PBEsol predicts that GaN in the NaCl (B1) structure containing 4.17% antimony on the metal sites (unstressed, disorder represented by a single Ga46Sb2N48 quasirandom cell) (remark: the same calculation in r2SCAN+rVV10 missed its lab check; an electronic state is unsure; a structure has almost no gap, so the k-mesh may be too coarse) has a relative energy with respect to the wurtzite phase of 791.4 meV per formula unit.

LC-ωPBE-D3(BJ)/SMD//B3LYP-D4 gives acidic B–N hydrolysis (cluster: B(OH)2-NHSiH3, model for: SiBN, etchant: aq. H3O⁺) (associative attack at 1 molar etchant, with 3 more water molecules included explicitly) (remark: this method missed its lab check) a relative Gibbs energy of the pre-reactive complex (25 °C, separated reactants as zero) of 33.6 kJ mol⁻¹, a ΔG‡(TS1) vs. separated reactants (B–O formation, 25 °C) of 55.0 kJ mol⁻¹, a ΔG of the first intermediate (adduct) vs. separated reactants at 25 °C of 16.7 kJ mol⁻¹, a ΔG(IM2) relative to isolated reactants (adduct, T = 25 °C) of 30.5 kJ mol⁻¹, a ΔG(separated reactants → B-N cleavage TS3) at 25 °C of 44.2 kJ mol⁻¹ and a ΔG of the product complex vs. separated reactants (25 °C) of -17.2 kJ mol⁻¹.

HSE06+rVV10 on r²SCAN+rVV10 geometries gives lone titanium atom on a free-standing one-layer 1T-HfS2 membrane with two S vacancies, one in each face and as near each other as possible (remark: not checked against measurements; the highest hop lies on one face, not in the crossing) an out-of-plane migration barrier through the layer from the landing site of 1.92 eV.

r²SCAN+rVV10 gives one Bi atom on free-standing monolayer 1T-PtSe2 with one Se vacancy in the upper face (where it lands from below) a Bader partial charge of bismuth of 0.77 e, a Hirshfeld atomic spin moment, Bi of 0.42 μ_B, a net magnetic moment (spin) of 1 μ_B, a shortest Bi–Se distance d_min of 2.63 angstrom and a shortest Bi–Pt distance d_min of 2.74 angstrom.